Calculated properties

Q: What does B3LYP-D4/C-PCM give for the transition state for hydrolytic cleavage of the In-N bond of the In(OH)F(H2O)-NHIn(OH)2(H2O) cluster of InN under acid attack by H3O⁺ in water (3 further explicit waters, etchant at 1 mol/L, hydrolysis; at this point: In-N breaks and H transfer)?
A: The In-N distance (bond to the leaving group) is 3.015 Å and the magnitude of the imaginary frequency is 149 cm-1.